When KCaTaS4 (P21/m) is calculated with r2SCAN+rVV10 shifted to the HSE06 gap, the long-wavelength index of refraction is 2.18, the high-frequency dielectric constant is 4.77, the refractive index at a wavelength of 589 nm is 2.30, the long-wavelength birefringence is 0.083, the birefringence at 589 nm is 0.103 and the Abbe number (ν_d) is 13.